Computed values

* HZO (#7), pair made of a missing Zr atom and a missing O atom, on the O site with 1 Hf + 2 Zr neighbours at a mean 2.11 Å, net spin 0 μB at charge -2 and 1 μB at charge -3: DD-r2SCAN (remark: such values missed their lab check) relaxation energy (charge -2, from the geometry of charge -3) 1.23 eV, Huang Rhys factor (charge -2, from the geometry of charge -3) 36, effective phonon energy (charge -2, along the -2/-3 configuration coordinate) 29 meV, relaxation energy (charge -3, from the geometry of charge -2) 1.12 eV, Huang Rhys factor (charge -3, from the geometry of charge -2) 33, effective phonon energy (charge -3, along the -2/-3 configuration coordinate) 29 meV
* Ru(CO)5(ads) → Ru(CO)4(ads) + CO(ads) on H-covered Ru(0001), initial H coverage 10.1 atoms nm⁻², 1.59 nm² cell: rev-vdW-DF2 (remark: this method missed its lab check on clean surfaces' barriers; a ligand is bound by another atom than usual; an adsorbed state may be short-lived; it may split as it lands; the search may have missed a lower arrangement of the layer) activation barrier from the adsorbed reactant 0.28 eV
* INT2 structure on the aqueous-phase pathway for Si–N scission of SiF3-N(CH3)SiH3 (a molecular model of SiCN) by the HF2⁻ anion, 3 further explicit waters, etchant at 1 mol/L, associative path; at this point: adduct: ωB97M-V/SMD//B3LYP-D4 Si-N Wiberg bond order (bond to the leaving group) 0.47, intrinsic atomic orbital charge on the central Si 2.05 e, intrinsic atomic orbital charge on the leaving N -0.81 e
* Ir(Me-amd)(CO)2 adsorbed on Ir(111) precovered with 7.4 O per nm², 1.61 nm² cell, Me-amd: N,N'-dimethylacetamidinate: rev-vdW-DF2 shortest bond from adsorbate Ir to surface Ir 2.78 Å, shortest bond from adsorbate N to surface Ir 2.12 Å, shortest bond from adsorbate C to surface Ir 2.17 Å, Ir-N bond length within the adsorbate 2.09 Å, longest C-N bond length within the adsorbate 1.50 Å, C-C bond length within the adsorbate 1.51 Å